DFT results

According to RPBE//r²SCAN+rVV10, the etch step (*O)SiF3 + H(g) → *OH + SiF3(g) (H• breaking the last Si-O back bond, from the O side; once the site has reacted with 2 HF) on OH-terminated amorphous SiO2 (4.1 OH nm⁻²) (r(Si–F) 1.56, 1.57 and 1.57 Å, r(Si–O) 1.60 Å in the initial state, scission of the 1.60 Å bond, 1.45 nm² cell) (remark: not checked against measurements; one patch of a glass that a learned potential made; one site of one small amorphous model; the surface is metastable, as it has a lower form) has an adsorption energy before reaction (negative if bound) of 0.09 eV and a reaction energy (from the separated reactants to the separated products) of 0.17 eV. At the r²SCAN+rVV10 level, the reaction Si-H* + ZrI4 → Si-ZrI3* + HI (ligand exchange on a hydrogen-ended surface) on Si(100)-(2×1), with one H on each dimer atom (1.18 nm² cell) (remark: not checked against measurements) shows an adsorption energy before reaction (negative if bound) of -0.47 eV, a reaction energy (from the separated reactants to the separated products) of 1.24 eV, a reaction energy (from the separated reactants to the adsorbed products, before desorption) of 1.16 eV and a desorption energy of the gaseous product of 0.08 eV. At the rev-vdW-DF2//r²SCAN+rVV10 level, the reaction O-H* + SiH3(NiPr2) → O-SiH3* + HNiPr2 (first ligand exchange) on hydroxylated monoclinic HfO2(001), with 7.6 bridging OH per nm² (1.06 nm² cell) (remark: not checked against measurements) shows an adsorption energy before reaction (negative if bound) of -0.86 eV and a reaction energy (from the separated reactants to the separated products, at the best site found) of -0.87 eV. At the HSE06-D3(BJ)//r²SCAN+rVV10 level, the reaction GaCH3(g) + H* → GaH(CH3)* (insertion in a surface bond) at a surface Ge atom on H-covered Ge(110) (1.36 nm² cell) (remark: not checked against measurements) shows an adsorption energy before reaction (negative if bound) of -0.53 eV and a reaction energy (from the separated reactants to the product) of -1.57 eV. According to RPBE//r²SCAN+rVV10, the reaction Ta(NMe2)5 → Ta(NMe2)4* + NMe2* (dissociative adsorption) on bare α-Al2O3(0001) (1.37 nm² supercell) (remark: not checked against measurements) has an adsorption energy before reaction (negative if bound) of 0.24 eV, a reaction energy (from the separated reactants to the product) of -1.17 eV and a reaction energy (from the separated reactants to the product, at the best site found) of -1.19 eV.